Formula & Space group & Case & Functional & Remark & Result \\
\hline
tetragonal CrV$_{4}$W$_{3}$ & P4/mmm & (110) facet, 10.7 Å film & WC & doubtful: it includes the strain energy of another functional's geometry & surface formation energy 3.26 J/m2 \\
orthorhombic AgAu & Pmma & (001) facet, 20.0 Å film & PBEsol+D3(BJ) & doubtful: it includes the strain energy of another functional's geometry & surface formation energy 1.73 J/m2 \\
monoclinic CdFrI$_{3}$ & C2/m & (001) facet, 12.2 Å film & r2SCAN+D3(BJ)-ATM & - & ionization potential 6.05 eV \\
NbWIrO9 & P3 & neutral Nb interstitial, 36-atom cell, from the pure elements & GAM & doubtful: it includes the strain energy of another functional's geometry & ΔE$_{f}$ -7.42 eV \\
PdGeTe & P213 & neutral Pd-on-Te antisite, 24-atom cell & MS-PBEl & - & near-Fermi-level density of states (DOS, window half-width ≈ 0.4 eV) 0.389 states/eV per atom \\
tetragonal Pd$_{7}$Si$_{2}$Y & I4/mmm & (100) facet, 6.0 Å film & r2SCAN+D3(BJ) & - & WF 4.42 eV \\
hexagonal CuGaN$_{2}$Ti$_{4}$ & P-6m2 & (11-20) facet, 4.4 Å film & HSE06 & - & WF 3.42 eV \\
SnC & P2/m & - & PET-OMat-S (machine-learned potential) & - & atomic volume 23.6 Å3/atom \\
Al3GaP3Sb & Amm2 & - & vdW-DF3-opt1 & - & directional harmonic mean hole mass ⟨1/m$_{h}$*⟩⁻¹ 0.193 mₑ \\
orthorhombic AlN$_{2}$Y & Pna2$_{1}$ & (100) facet, 11.9 Å film & r2SCAN+D3(BJ) & - & E$_{vac}$ − E$_{CBM}$ 1.47 eV \\
tetragonal O$_{8}$Rb & P4/mmm & neutral oxygen self-interstitial, 36-atom cell, O-rich & SOGGA & doubtful: it includes the strain energy of another functional's geometry & ΔE$_{f}$ 2.39 eV \\
tetragonal Fe$_{4}$Mn & I4/mmm & - & LDA & - & computed E$_{gap}$ 0.00 eV \\
Zr2AuB2 & Cmmm & (110) surface, 6.1 Å film & r2SCAN & - & computed E$_{gap}$ 0.00 eV \\
RuFeCoGa & F-43m & Pd substituting for Co, 1 in 8 & BEEF-vdW & - & near-Fermi-level density of states (DOS, window half-width ≈ 0.4 eV) 0.701 states/eV per atom; spin polarization ratio near the Fermi energy 11.63 %; total spin moment m$_{s}$ of the cell 35.36 μB; largest local spin magnetic moment μ$_{spin}$ 2.845 μB \\
tetragonal Co$_{9}$GdSi$_{2}$ & I4$_{1}$/amd & nickel substituting for cobalt (12-fold site), 1 in 18 & r2SCAN & - & near-Fermi-level density of states (DOS, window half-width ≈ 0.4 eV) 0.945 states/eV per atom; spin polarization ratio near the Fermi energy -52.90 %; total spin moment m$_{s}$ of the cell 34.83 μB; largest local spin magnetic moment μ$_{spin}$ 6.665 μB \\
orthorhombic Al$_{3}$HfPt$_{3}$Zr$_{2}$ & Amm2 & - & PET-MAD-S 1.6 (machine-learned potential) & doubtful: it relaxed to a cell whose proportions differ from the given one's by over 8% & bulk modulus K 156 GPa \\
CoPd2 & Immm & (010) surface, 9.2 Å film & AM05 & - & near-Fermi-level density of states (DOS, window half-width ≈ 0.2 eV) 1.311 states/eV per atom; spin polarization ratio near the Fermi energy -70.38 %; largest local spin magnetic moment μ$_{spin}$ 2.124 μB \\
monoclinic O$_{4}$SrW & C2/c & - & HSE06 & - & computed largest gap near E$_{F}$ 6.173 eV; computed highest occupied to lowest unoccupied eigenvalue gap 6.173 eV \\
orthorhombic Ca$_{3}$FeN$_{3}$ & Cmcm & (001) facet, 12.4 Å film & MS1 & - & largest local spin magnetic moment μ$_{spin}$ 2.205 μB \\
tetragonal AlMg$_{4}$Pt$_{5}$ & P4/mmm & neutral antisite platinum on the magnesium sublattice (site 1 of 2), 40-atom cell, from the pure elements & PET-OMat-S (machine-learned potential) & - & ΔE$_{f}$ 1.41 eV \\
monoclinic MoSSe$_{7}$W$_{2}$Zr & Pm & - & r2SCAN+D3(BJ) & - & mean nearest-neighbour (NN) distance of sulfur for a coordination number of 3 2.428 Å; mean nearest-neighbour (NN) distance of selenium for a coordination number of 3 2.576 Å \\
ScBiSb2Se6 & - & neutral Sb vacancy (3-fold site) in a sheet, 20-atom cell & PBEsol & - & computed largest gap near E$_{F}$ 0.924 eV; computed highest occupied to lowest unoccupied eigenvalue gap 0.000 eV \\
O3-NiO$_{2}$ & - & - & rVV10 & - & directional harmonic mean hole mass ⟨1/m$_{h}$*⟩⁻¹ 3.358 mₑ \\
triclinic Al$_{11}$FeLa & P-1 & - & LDA & - & near-Fermi-level density of states (DOS, window half-width ≈ 0.4 eV) 0.466 states/eV per atom \\
tetragonal SeZr & I4$_{1}$md & - & HSE06 & doubtful & optical extinction coefficient at a wavelength of 589 nm 2.659 \\
hexagonal N$_{2}$W & P6$_{4}$22 & (10-11) facet, 15.8 Å film & rev-vdW-DF2 & - & ionization potential 5.48 eV \\
orthorhombic NbS$_{3}$TeW & Pmm2 & - & r2SCAN+rVV10 & - & enthalpy of formation -0.91 eV atom⁻¹ \\
scheelite-type GeHfO$_{4}$ & - & lithium substituting for germanium, 1 in 8 & PBEsol & - & total spin moment m$_{s}$ of the cell 3 μB; largest local spin magnetic moment μ$_{spin}$ 0.418 μB \\
cubic Nb$_{3}$Se & Pm-3n & - & HSE06 & - & enthalpy of formation -0.28 eV atom⁻¹ \\
triclinic AuLa$_{3}$S$_{6}$ & P-1 & (110) facet, 7.1 Å film & HISS+SOC & - & computed E$_{g}$^dir 2.170 eV \\
TaSe3 & P21/m & sheet, 2 layers & rev-vdW-DF2 & - & WF 5.16 eV \\
rhombohedral F$_{6}$MnSr & R-3m & (11-20) facet, 10.7 Å film & PBEsol+U & - & surface formation energy 0.30 J/m2 \\